r²SCAN+rVV10//rev-vdW-DF2 gives H loss from adsorbed SiHN(C(CH₃)(NCH(CH₃)₂))(CH(CH₃)₂) to give SiN(C(CH₃)(NCH(CH₃)₂))(CH(CH₃)₂)* and H* on the Si termination of NiSi₂(111) (remark: not checked against measurements) a reaction energy (each species adsorbed separately) of -0.19 eV.

r²SCAN on r²SCAN+rVV10 geometries predicts that an F atom (bonded to Si of the surface) of reacted SiMe3F (split into C3H9Si (on Si) and F (on Si)) on bare NiSi(010), in the setting Pnma, whose b is the shortest axis (coverage 0.89 per nm²) (remark: the thin slab distorts; the surface is metastable, as it has a lower form; other products may be lower) has a Bader charge of F (ground state) of -0.88 e, a Bader charge of F (with the core hole, counting its charge) of -0.09 e and an adsorbate's gain of Bader electrons with the core hole (which overstates the charge transfer) of 0.35.

binary-encounter-Bethe (BEB) theory on Hartree-Fock orbitals with an ωB97M-V threshold gives gaseous WI6 (name: tungsten hexaiodide) (remark: not checked against measurements; Hartree-Fock's electronic state may differ from DFT's) a total electron-impact ionization cross section at 10 eV of 1.30 Å², a total electron-impact ionization cross section at 12 eV of 5.11 Å², a total electron-impact ionization cross section at 15 eV of 11.6 Å², a total electron-impact ionization cross section at 20 eV of 20.9 Å², a total electron-impact ionization cross section at 30 eV of 30.6 Å² and a total electron-impact ionization cross section at 50 eV of 35.8 Å².

rev-vdW-DF2 gives the reaction Rh(CH2CHCHCH2)Cp(g) + 5/6 chd(g) → Rh(s) + 3/2 C6H6(g) + CpH(g) + 4/3 H2(g) (chd: 1,3-cyclohexadiene) (remark: this method missed its lab check, putting depositions too far uphill) an electronic reaction energy of -0.81 eV, a reaction free energy with each gas at 1 bar (200 °C) of -2.29 eV, a reaction free energy with each gas at 1 bar (300 °C) of -2.54 eV and a reaction free energy with each gas at 1 bar (400 °C) of -2.79 eV.

rev-vdW-DF2 gives SiI₂CH₂CHCH₂ adspecies on the Si-terminated (011) surface of IrSi (cell axes b < a < c) (remark: some starts fell apart, so it may be short-lived) a net Bader charge on the adsorbate of -0.74 e, a work function change on adsorption (one adsorbate per 1.57 nm²) of -0.36 eV and a highest harmonic wavenumber of the adsorbate of 2975 cm-1.

RPBE + defect scattering theory predicts that a Mo-on-Ru substitution (Mo_Ru) in cubic intermetallic RuAl (#221) (remark: not checked against measurements) has a residual resistivity in the dilute limit of 6.11 μΩ cm per at.%.

PBE0-D3(BJ)//ωB97X-D3(BJ) gives the EI fragmentation PH + e⁻ → H⁺ + P + 2e⁻ in the gas phase (remark: not checked against measurements) a thermochemical threshold energy at 0 K of 16.70 eV.

PBEsol on HSE06 geometries gives a P-on-Al substitution (P_Al) in alpha-Al₂O₃ (#167) (charge -1, spin 1/2, about C3 symmetry, nucleus: P with 3 O at 1.88 to 1.90 Å, part of the defect and with the most spin) (remark: the isotropic part lacks core polarization; in a test radical the isotropic part was over 25% off the all-electron value) an isotropic ³¹P hyperfine coupling a of -79.8 MHz and an axial ³¹P hyperfine coupling b (A∥ = a + 2b) of 317 MHz.

DFT-r2SCAN gives an O atom (bonded to 3 In; 2.78 Å from the defect) at interstitial H (charge -1; as H on metal; nearest metals In at 1.8 Å, In at 1.8 Å, In at 3.2 Å, In at 3.3 Å and In at 3.5 Å) in amorphous In-Ga-Zn oxide (In:Ga:Zn = 10:1:1) (remark: such values missed their lab check; a learned potential made the glass; usually not the lowest form at this charge; includes a lasting rearrangement of the glass) a quadrupole coupling C_Q of ¹⁷O of 3.52 MHz and a field-gradient asymmetry η of 0.83.

ωB97M-V//ωB97X-D3(BJ) predicts that the gas-phase dissociative ionization e⁻ + RhCp(CO)(PH3) → RhCp(CO) + PH3⁺ + 2 e⁻ (remark: not checked against measurements; a ground state's spin is unsure) has a thermochemical threshold energy at 0 K of 11.74 eV.

scalar-relativistic LDA predicts that the cadmium–iodine neutral-atom pair in isolation (lowest-lying state found, measured from the free-atom dissociation limit) (remark: not checked against measurements) has an interaction energy (0.35 Å apart) of 9329.3 eV, an interaction energy (0.4 Å apart) of 6496.4 eV, an interaction energy (0.45 Å apart) of 4714.6 eV, an interaction energy (0.5 Å apart) of 3498.2 eV, an interaction energy (0.6 Å apart) of 1980.4 eV and an interaction energy (0.7 Å apart) of 1152.6 eV.

harmonic transition-state theory on r²SCAN+rVV10//rev-vdW-DF2 gives the reaction Ru(EtCp)(dmpd)* → Ru(cyclo[C(CHCH3)CHCHCHCH])(dmpd)* + H* on Ru(0001) precovered with 7.5 O per nm² (1.59 nm² cell, dmpd: 2,4-dimethylpentadienyl) (remark: the same calculation in rev-vdW-DF2 missed its lab check on clean surfaces' barriers; the barrier may be too high, as the path starts above the reactants' lowest state; may be too fast, as any rise to the separated fragments isn't counted) a log10 of the forward rate constant in s⁻¹ (200 °C) of 3.9, a log10 of the forward rate constant in s⁻¹ (300 °C) of 5.5 and a log10 of the forward rate constant in s⁻¹ (400 °C) of 6.6.

scalar-relativistic CCSD(T) gives an isolated pair of neutral H and Y atoms (lowest electronic state found, relative to the separate atoms) (remark: not checked against measurements) an interaction energy (1.2 Å apart) of 2.388 eV, an interaction energy (1.3 Å apart) of 0.488 eV, an interaction energy (1.4 Å apart) of -0.845 eV and an interaction energy (1.5 Å apart) of -1.764 eV.

PBE0-D3(BJ)//ωB97X-D3(BJ) predicts that gaseous SO2(OH) (name: hydroxodioxosulfur) (remark: not checked against measurements) has a vertical ionization energy of 10.97 eV, an adiabatic ionization energy of 9.64 eV, a vertical electron affinity of 2.19 eV, an adiabatic electron affinity of 3.06 eV and an anion vertical detachment energy of 3.71 eV.

DFT-r2SCAN predicts that a Zn atom (neighbours O at 1.98, 2.03, 2.06 and 2.08 Å; H at 1.80 Å; nearest metal Zn at 2.86 Å; 1.8 Å from the defect) at interstitial H (charge 0; as H on metal; nearest metals Zn at 1.7 Å, Zn at 1.8 Å, Zn at 3.0 Å, Zn at 3.2 Å and Zn at 3.3 Å) in amorphous Ga-Zn-O with Ga:Zn = 1:5 (remark: a learned potential made the glass; this form is never the stable one in HSE06) has a net s spin on the atom (in its PAW sphere) of -0.008 electrons, a net p spin on the atom (in its PAW sphere) of -0.001 electrons and a net d spin on the atom (in its PAW sphere) of 0.057 electrons.

ωB97M-V//ωB97X-D3(BJ) predicts that the gas-phase dissociation Ta(OEt)⁻ → Ta + OEt⁻ (remark: not checked against measurements; includes a large, rough spin-orbit shift; an atom's spin-orbit lowering may be too small) has a dissociation energy at 0 K of 2.95 eV.

HSE06 on r²SCAN geometries gives an O atom (bonded to 1 Ga and 3 Zn at 1.87 to 2.12 Å) in amorphous InGaZnO₄ quenched at 270 K/ps (undefected host, quenched structure no. 3) (remark: such values missed their lab check; a learned potential made the glass) a quadrupole coupling C_Q of ¹⁷O of 2.10 MHz.

r²SCAN+rVV10 gives a 5-atom Mo cluster on hydroxylated monoclinic HfO2(-111), with 2.3 terminal OH and 2.3 bridging OH per nm² (lowest form found, unreacted with the surface) (remark: this method missed its lab check; rests on an intact structure that is metastable against reacting with the surface) a binding energy per atom against isolated adatoms (positive if bound) of 2.07 eV, an energy to detach one atom as an isolated adatom of 2.74 eV, an energy per atom relative to the bulk metal of 2.60 eV, a binding energy per atom against free atoms (positive if bound) of 3.39 eV and an energy to split into adsorbed clusters of 3 and 2 atoms of 3.14 eV.

DFT-r2SCAN gives a Si dangling bond (backed by two C and one N) near the interface of nitrided SiO2 on 4H-SiC(11-20) (0.6 Å into the 4H-SiC from interface 1, total charge 0, reaction: Si-H → H in one of that atom's back bonds) (remark: one path at one site in one model; the bonds that change differ from those named; the same calculation in HSE06 missed its lab check) a forward barrier of 3.16 eV, a reverse barrier of 0.52 eV and a reaction energy (final less initial state) of 2.64 eV.

harmonic transition-state theory on optB88-vdW//rev-vdW-DF2 gives cleavage of fluorine from surface-bound AlCl₃F, with AlCl₃ and F both staying adsorbed, on Al₃Ti(110) terminated by aluminum (remark: the same calculation in rev-vdW-DF2 missed its lab check on barriers) a log10 of the forward rate constant in s⁻¹ (200 °C) of 10.3, a log10 of the forward rate constant in s⁻¹ (300 °C) of 10.7, a log10 of the forward rate constant in s⁻¹ (400 °C) of 11.1 and a log10 of the backward rate constant in s⁻¹ (300 °C, per site at unit coverages) of 9.8.

transition-state theory on HSE06-D3(BJ)//r²SCAN+rVV10 with a CCSD(T) cluster correction predicts that the reaction SiH3CH3(g) → SiH2CH3* + H* (dissociative adsorption) at two bonded surface atoms (bare Ge and bare Ge) on Si(110) surface with all other surface sites capped by H (surface supercell of 1.25 nm²) (remark: r2SCAN+rVV10 missed its lab check on barriers) has a log10 of the rate constant of crossing the barrier in s⁻¹ (from the adsorbed state, 800 °C) of 8.3 and a log10 of the rate constant of crossing the barrier in s⁻¹ (from the adsorbed state, 1000 °C) of 8.9.

RPBE ΔSCF on r²SCAN+rVV10 geometries predicts that a Cl atom (bonded to 3 Ir of the surface) of reacted MoOCl4 (split into Cl3MoO (on Ir) and Cl (on Ir)) on clean Ir(111) (adsorbed at a surface density of 0.98 × 10¹⁴ per cm²) (remark: not checked against measurements; other products may be lower) has a core-level Cl 2p3/2 binding-energy shift (relative to Cl bonded to Mo in gaseous MoOCl4, after adding the adsorbate-free surface's work function) of -1.52 eV.

ωB97M-V/SMD//B3LYP-D4 with 12 explicit outer waters predicts that the aqueous equilibrium [Cu(HO2)2(H2O)3] + HO2⁻ ⇌ [Cu(HO2)3(H2O)2]⁻ + H2O (ligand, in any protonation state: peroxide) (remark: this method missed its lab check; the method's mean absolute error on like measurements is 1.8 log units) has a log10 of the binding constant at 25 °C of 1.1 and a standard Gibbs energy of reaction at 25 °C of -6.0 kJ/mol.

DD-RSH-CAM gives Ca on Ga's site in β-Ga2O3 (C2/m) (on the 4i site with 6 O neighbours at a mean 2.00 Å) a distance from the Ca atom to its nearest neighbour, O (charge +1) of 2.10 Å, a displacement of the Ca atom from the lattice site (charge +1) of 0.14 Å, a distance from the Ca atom to its nearest neighbour, O (charge 0) of 2.18 Å, a displacement of the Ca atom from the lattice site (charge 0) of 0.09 Å, a distance from the Ca atom to its nearest neighbour, O (charge -1) of 2.15 Å and a displacement of the Ca atom from the lattice site (charge -1) of 0.08 Å.